formula; symmetry; system; method; remark; surface energy [J/m²]
KAgF3; Pnma; (100) surface, 12.3 Å film; AM05; doubtful: it includes the strain energy of another functional's geometry; 0.25
V3P; I-4; (100) surface, 11.6 Å film; PET-OMat-S (machine-learned potential); -; 2.60
Fe8Ni; I4/mmm, no. 139; (100)-oriented surface, 8.4 Å film; EAM (force field); -; 1.77
MnAlB; C2/m; (010) surface, 7.3 Å film; DFT (LDA); doubtful: it includes the strain energy of another functional's geometry; 2.94
CdZnTe2; Pmc2_1, no. 26; (110)-oriented surface, 3.8 Å film; DFT-HSE06; -; 0.18
Fe3Al; I4/mmm, no. 139; (100)-oriented surface, 6.0 Å film; DFT-HSE06; doubtful: it includes the strain energy of another functional's geometry; 1.85
α-cristobalite GeO2; P41212; (001) surface, 10.8 Å film; MACE-MPA-0+D3(BJ) (machine-learned potential); -; 1.51
IrRhZnAl; F-43m, no. 216; (110)-oriented surface, 4.2 Å film; DFT-HSE06; doubtful: it includes the strain energy of another functional's geometry; 2.28